First-principles data

According to HSE06 hybrid DFT, the (100) surface of BaAg2SnS2Se2 (C2) (4.1 Å slab) has an E_vac − E_CBM of 3.40 eV.

According to DFT-LDA, Ge substituting for Si in Sr2RuRhSi2 (P-4m2) (25% Ge) has an average DOS within approximately ±0.4 eV of the Fermi level of 0.514 states/eV per atom.

At the DFT (PBEsol) level, MgZnGa4Se6Te2 (C2) shows an average volume per atom of 25.9 Å³/atom.

According to r2SCAN meta-GGA, RuRh (P-3m1) has an average volume per atom of 13.6 Å³/atom.